DFT results

formula, symmetry, system, measured, functional, computed band gap [eV]
rhombohedral tungsten disulfide, -, -, optical gap 2.07 eV (3R), GFN1-xTB (tight binding), 1.83
ferroelectric orthorhombic hafnium oxide, -, -, HfO2 (phase not stated): band gap 6.0 eV (gate dielectric), GLLB-SC, 7.51
zirconium disulfide, -, "nanosheet, two monolayers stacked with a 180° twist, sulfur above zirconium", -, HSE06 hybrid DFT, 1.82
Ti2Pt2SiGe, P-4m2, 1 + 1 superlattice, -, HSE06 hybrid DFT, 1.70